DFT results

Hf2NbC3 (P-3m1), Ta substituting for Hf, 1 in 8 / vdW-DF-cx (remark: doubtful: it includes the strain energy of another functional's geometry) / substitution energy 0.6 eV
Zn₅HgS₄Te₂ (R3), P substituting for S (site 1 of 2), site fraction 1/8 / r2SCAN meta-GGA / substitution energy 2.0 eV
rhombohedral BaBiO3 (R-3), Sr substituting for Bi (site 2 of 2), 1 in 8 / r2SCAN+SOC / substitution energy -3.8 eV
chalcopyrite InCuTe₂, Bi substituting for Cu, site fraction 1/8 / rMS-RPBEl (remark: doubtful: it includes the strain energy of another functional's geometry) / substitution energy 2.1 eV